First-principles data

r²SCAN gives an O vacancy with added SH near the interface of amorphous SiO2 on amorphous InGaZnO4 (model 2) (0.5 Å into the amorphous InGaZnO4 from interface 1) (remark: one site in one model; includes a wider rearrangement of the stack; a lower structure may be missing; the passivant doesn't stay bonded at the defect; not checked against measurements) a binding energy (positive if bound) relative to a free SH radical (Fermi level at the VBM of amorphous InGaZnO4) of 2.49 eV, a binding energy (positive if bound) relative to a free SH radical (Fermi level at mid-gap of amorphous InGaZnO4) of 3.24 eV and a binding energy (positive if bound) relative to a free SH radical (Fermi level at the CBM of amorphous InGaZnO4) of 4.00 eV.